Simulation summary

When V<sub>2</sub>NaScO<sub>7</sub> (space group C2, monoclinic) is calculated with mBJ, the theoretical lowest direct band-gap energy E<sub>dir</sub> is 4.025 eV.

We ran PBEsol on Ba3TiO5 (space group P-43m) and found that its electron effective mass is 0.43 m₀.

We ran AM05 on PdPtMn<sub>2</sub> (space group Pmmm, orthorhombic) (remark: not the ground state) and found that its net magnetic moment μ is 2.17 μB per atom.

When Al<sub>4</sub>Pt<sub>5</sub>PdSr<sub>2</sub> (space group Cmmm, orthorhombic) is calculated with vdW-DF-cx, the average volume per atom is 18.3 Å^3/atom.